Calculated properties

GGA-PBEsol gives La2GaAl2Si3 [Pm] (remark: doubtful) a mixing enthalpy with respect to Amm2 La2GaAl5 and Amm2 La2GaSi5 of -22.72 meV atom⁻¹.